Simulation summary

1. Ir (space group Fm-3m, #225), freestanding 0.67 nm thick membrane with (111) surface orientation, made, thickness: 3 atomic layers, top-side adsorbate: ordered O at 7.8 atoms/nm², temperature: 300 K, transport direction: [1-21]: PBEsol + non-self-consistent spin-orbit coupling on rescaled r2SCAN geometries (remark: not checked against measurements; functionals differ widely on its moments) ballistic conductance per unit width 12.4 G₀/nm, ballistic Landauer conductance per cross-sectional area G/A 1.45 ×10¹⁵ S/m², ballistic conductance per unit area relative to bulk 0.756, conductivity relative to bulk at the same constant relaxation time 0.414, ballistic conductance normalised by that of the bare film for the same transport direction 0.734